## orthorhombic Be$_{2}$GaO$_{2}$(BO$_{3}$) [Imma, No. 74], (100) facet
DFT (r2SCAN) results
specific surface energy: 0.98 J/m^2

## (102) tetragonal Hg$_{2}$GeTe$_{4}$ surface [I-4, No. 82]
r2SCAN+rVV10 results
specific surface energy: 0.43 J/m^2

## (021) monoclinic Cs$_{4}$SnO$_{4}$ surface [C2/c, No. 15]
DFT (r2SCAN) results
specific surface energy: 0.21 J/m^2

## (100) cubic Ir$_{3}$Ga$_{3}$Ge$_{4}$ surface [Im-3m, No. 229]
DFT (r2SCAN) results
specific surface energy: 1.46 J/m^2

## K3Zn7TlSn6Sb10 [R3c], (01-12) surface
DFT (r2SCAN) results
remark: perhaps lowered by a distortion
specific surface energy: 0.41 J/m^2

## Hf3Ge [P42/n], (211) surface
DFT (r2SCAN) results
specific surface energy: 2.06 J/m^2

## (01-15) rhombohedral Mg$_{3}$N$_{2}$ surface [R3m, No. 160]
DFT (r2SCAN) results
specific surface energy: 1.44 J/m^2

## aragonite CaCO3 [Pnma], (112) surface
DFT (r2SCAN) results
specific surface energy: 0.60 J/m^2
experiment: CaCO3 (R-3c): surface energy 0.23 J/m² (single crystal, solid-vapour)

## (102) tetragonal ZrCdTl$_{6}$ surface [P4/mmm, No. 123]
DFT (r2SCAN) results
remark: perhaps lowered by a distortion
specific surface energy: 0.43 J/m^2

## (11-20) rhombohedral CaTiO$_{3}$ surface [R-3, No. 148]
DFT (r2SCAN) results
specific surface energy: 0.97 J/m^2

## (0001) trigonal CdTiSnSe$_{4}$Br$_{2}$ surface [P3m1, No. 156]
r2SCAN+rVV10 results
specific surface energy: 0.13 J/m^2

## Ac2O3 [C2/m], (201) surface
DFT (PBEsol) results
remark: may be polar
specific surface energy: 0.91 J/m^2

## (10-12) hexagonal ScS surface [P6$_{3}$/mmc, No. 194]
r2SCAN+rVV10 results
specific surface energy: 1.30 J/m^2

## (11-1) monoclinic ordered ZnI$_{0.5}$Br$_{2.5}$ surface [C2, No. 5]
DFT (r2SCAN) results
remark: may be polar
specific surface energy: 0.24 J/m^2

## (22-1) triclinic TiSnF$_{6}$ surface [P1, No. 1]
DFT (r2SCAN) results
remark: perhaps lowered by a distortion
specific surface energy: 0.22 J/m^2

## (01-11) trigonal SrLaFe$_{9}$Pt$_{3}$InSb$_{36}$ surface [P3, No. 143], NSP calculation
DFT (r2SCAN) results
remark: may be polar
specific surface energy: 0.98 J/m^2

## (01-15) rhombohedral ScAlBr$_{6}$ surface [R3, No. 146]
r2SCAN+rVV10 results
specific surface energy: 0.22 J/m^2

## ThCu5Sn [Pnma], (010) surface
r2SCAN+rVV10 results
specific surface energy: 1.69 J/m^2

## (211) cubic Ag$_{3}$Sn$_{2}$Ge$_{3}$P$_{6}$ surface [I-43m, No. 217]
r2SCAN+rVV10 results
remark: may be polar
specific surface energy: 1.00 J/m^2

## In4AsP3 [I-42m], (103) surface
r2SCAN+rVV10 results
specific surface energy: 0.94 J/m^2

## (101) monoclinic K$_{2}$NaAgAl$_{4}$S$_{8}$ surface [P2$_{1}$/c, No. 14]
r2SCAN+rVV10 results
specific surface energy: 0.69 J/m^2

## (012) orthorhombic MgSnAsP surface [I2$_{1}$2$_{1}$2$_{1}$, No. 24]
r2SCAN+rVV10 results
specific surface energy: 0.86 J/m^2

## (31-1) monoclinic Cs$_{3}$AsTe$_{3}$ surface [C2/c, No. 15]
r2SCAN+rVV10 results
specific surface energy: 0.24 J/m^2

## (110) cubic ZrRuTe surface [F-43m, No. 216]
r2SCAN+rVV10 results
specific surface energy: 1.65 J/m^2

## (001) orthorhombic CsCuGeSe$_{3}$ surface [Fddd, No. 70]
DFT (r2SCAN) results
specific surface energy: 0.08 J/m^2

## (201) tetragonal Sc$_{2}$TcNi surface [P4/mmm, No. 123]
DFT (r2SCAN) results
specific surface energy: 1.82 J/m^2

## (001) monoclinic Nb$_{5}$TcNi$_{2}$B$_{6}$ surface [Cm, No. 8], NSP calculation
DFT (r2SCAN) results
specific surface energy: 3.19 J/m^2

## (001) monoclinic PbAs$_{2}$Te$_{4}$ surface [C2/m, No. 12]
r2SCAN+rVV10 results
remark: perhaps lowered by a distortion
specific surface energy: 0.34 J/m^2

## (001) tetragonal Fe$_{5}$Te$_{4}$ surface [P4mm, No. 99]
DFT (r2SCAN) results
specific surface energy: 0.18 J/m^2

## (101) orthorhombic Mg$_{2}$TiB$_{6}$ surface [Pbam, No. 55]
DFT (r2SCAN) results
specific surface energy: 2.35 J/m^2

## (021) orthorhombic K$_{3}$AgAl$_{4}$O$_{8}$ surface [P2$_{1}$2$_{1}$2$_{1}$, No. 19]
r2SCAN+rVV10 results
remark: perhaps lowered by a distortion
specific surface energy: 1.47 J/m^2

## (001) monoclinic K$_{2}$Li$_{4}$Lu$_{4}$O$_{9}$ surface [C2/m, No. 12]
DFT (r2SCAN) results
specific surface energy: 0.81 J/m^2